Computed values

Crystal & Symmetry & System & Theory & Remark & Result \\
\hline
ZnPt$_{2}$Fe & P4/mmm & Mn atom occupying a Fe lattice site (Mn$_{Fe}$), substituted fraction x = 1/8 & r2SCAN & - & density of states within about 0.4 eV of the Fermi level 0.414 states/eV per atom; spin polarisation near the Fermi level -43.40 %; net spin moment of the cell 30.19 μB; largest spin moment on one atom 4.029 μB \\
La3Ag3In & P-1 & neutral La interstitial, 28-atom cell & r2SCAN & - & density of states within about 0.4 eV of the Fermi level 0.898 states/eV per atom \\
ordered CdS$_{0.5}$Se$_{0.5}$ & I$\bar{4}$2d & neutral Se-on-S antisite (Se$_{S}$), pure-element reservoirs, 40-atom supercell & PET-OMat-S (machine-learned potential) & - & formation energy 0.06 eV \\
PtSnGe & F$\bar{4}$3m & Bi atom occupying a Ge lattice site (Bi$_{Ge}$), substituted fraction x = 1/8 & r2SCAN & - & lattice constant a 6.326 Å; mean distance from the doped site to its 4 nearest neighbours 2.843 Å; change in volume per atom 2.946 % \\
CoLaSrH$_{6}$ & F$\bar{4}$3m & neutral vacant Co site (Va$_{Co}$), pure-element reservoirs, 36-atom supercell & r²SCAN-L & doubtful: it includes the strain energy of another functional's geometry & formation energy 0.97 eV \\
Ti4Co & I4/m & - & LDA & doubtful: it includes the strain energy of another functional's geometry & formation energy -0.15 eV/atom \\
ordered In$_{0.875}$Ga$_{0.125}$Se$_{0.75}$S$_{0.25}$ & P3m1 & neutral Ga-on-In antisite (Ga$_{In}$) (site 7 of 7), cell size N$_{atoms}$ = 48 & HSE06+D3(BJ) & - & calculated widest gap near the Fermi level 1.219 eV; calculated gap between filled and empty levels 1.219 eV \\
SnBa$_{5}$S$_{6}$ (010) surface & C2/m & 6.6 Å thick & HSE06 & - & ionization potential 3.12 eV \\
SnGe$_{2}$C & P$\bar{6}$m2 & neutral interstitial C (C$_{i}$), cell size N$_{atoms}$ = 32 & HSE06 & doubtful & largest spin moment on one atom 0.241 μB \\
CdScCsCl$_{6}$ (11$\bar{2}$0) surface & P312 & 6.7 Å thick & HSE06 & - & mean distance to the nearest neighbour 2.520 Å; distance between the film's outermost nuclei 6.537 Å; shortest distance between two atoms 2.309 Å \\
La$_{2}$SbTe$_{3}$ (100) surface & P4/nmm & 4.4 Å thick & r2SCAN & - & density of states within about 0.2 eV of the Fermi level 0.533 states/eV per atom \\
LaScNi2Ga2 & P-3m1 & (10-10) surface, 14.7 Å film & HSE06 & doubtful: the cells may differ in a second way, such as a distortion that only some of them made, so their differences needn't come from the stated change & density of states within about 0.2 eV of the Fermi level 0.540 states/eV per atom \\
Al$_{2}$Ni$_{3}$ & Fdd2 & - & PBEsol & - & elastic Debye temperature 492.9 K \\
Ti$_{2}$ZrGeO$_{8}$ & C222 & neutral vacant O site (Va$_{O}$) (next to 2 Ti and 1 Zr), pure-element reservoirs, 72-atom supercell & LDA & doubtful: it includes the strain energy of another functional's geometry & formation energy 5.86 eV \\
BaLa2Co & R-3m & - & r2SCAN & - & lattice constant a 4.132 Å; lattice constant c 30.48 Å; density 5.239 g/cm³; mean distance to the nearest neighbour 3.119 Å; shortest distance between two atoms 2.781 Å \\
Nb2VCr & C2 & - & r2SCAN & - & density of states within about 0.4 eV of the Fermi level 1.027 states/eV per atom; shear modulus (Hill average) 43.96 GPa; Young's modulus (Hill average) 122.6 GPa; energy of mixing from V3Cr and Nb3Cr in the Immm structure 28.81 meV/atom; Poisson's ratio (Hill average) 0.394; longitudinal speed of sound in a polycrystal 5.652 km/s \\